DFT results

formula; space group; theory; remark; result
C12H9CdN3O4; P-1; r2SCAN+rVV10; -; "energy above the convex hull 202 meV/atom; cohesive energy of the solid 5.15 eV atom⁻¹; crystal density 2.18 g/cc"
(O2)SnF5; C2; r2SCAN+rVV10; -; "EFG tensor eigenvalue Vzz for Sn 18.9 ×10²¹ V/m²; asymmetry parameter of the electric field gradient at Sn 0.65"
V2AuN; R-3m; r2SCAN + spin-orbit coupling; -; "orbital magnetic moment of vanadium with spins along c -0.009 μ_B; orbital magnetic moment of gold with spins along c 0.024 μ_B; m_orb(V) for M ∥ a -0.006 μ_B; m_orb(Au) for M ∥ a 0.013 μ_B"
Y2Pd5Ag; I4/mmm; DFT-r2SCAN; -; "C_abs/V of a small sphere in water (400–700 nm) 11 μm²/μm³; C_abs/V of a small sphere in water (700–1350 nm) 2.7 μm²/μm³"
Y4IrPd3; Pmm2; DFT-r2SCAN; -; "width of the hyperbolic frequency range 0.00 eV; mean imaginary dielectric constant ε₂ due to interband transitions at wavelengths of 800 to 2500 nm 23"
Hf2NbPd; P4/mmm; DFT-r2SCAN; -; "color coordinate L* 82; color coordinate a* -4; b* value 8; C* 9"
YZr5N6; C2/m; DFT-r2SCAN; -; "EFG tensor eigenvalue Vzz for Y -0.69 ×10²¹ V/m²; asymmetry parameter of the electric field gradient at Y 0.36"
Na3LaHo2Se6; C2/m; r2SCAN+rVV10; -; "avg. Bader vol. (Na) 9.6 Å³; avg. Bader vol. (La) 21.5 Å³; avg. Bader vol. (Ho) 16.1 Å³; avg. Bader vol. (Se) 38.0 Å³"
Ca8Mg2Rh; C2/m; DFT-r2SCAN; -; "4d orbital population per Rh atom (occupied states) 9.1; EF-referenced center of mass of the occupied Rh 4d partial DOS -1.89 eV"
La3Rh3Te4; I-43d; DFT-r2SCAN; -; "spectral position of the reflectivity minimum 540 nm; reflectivity at the dip wavelength 34 %"
Ca2MnGa3; Cmcm; DFT-r2SCAN; -; "absolute value of the nuclear quadrupole coupling constant of manganese 7.44 MHz; max. NQR freq. (Mn) 2.16 MHz"
Ba2NiReO6; Fm-3m; r2SCAN+U; -; "unscreened plasma energy of the conduction electrons 1.19 eV; lowest plasmon frequency 0.79 eV; width of the transparency window above the plasmon 2.39 eV; fraction of incident sunlight absorbed by an opaque specimen 81 %; luminous transmittance T_lum for a 10 nm thin film 92 %; mean imaginary dielectric constant ε₂ due to interband transitions at wavelengths of 800 to 2500 nm 0.09"
Ga3Ge; Fm-3m; DFT-r2SCAN; -; "dNN(Ga–Ga) 2.88 angstrom; Ga–Ge nearest-neighbor distance 2.88 angstrom"
Cu2Nb8O21; C2/m; GW (G0W0 from r2SCAN); -; "quasiparticle residue at the top of the valence band 0.58; quasiparticle renormalization factor Z at the CBM 0.75"
BaPrMn2O5; P4/mmm; DFT-HSE06; 4f moments left out; largest absolute integrated magnetization in any Mn atomic sphere 3.70 μ_B
Cs3KAg2F9; P-3m1; DFT-r2SCAN; -; atomic volume 18.6 Å3/atom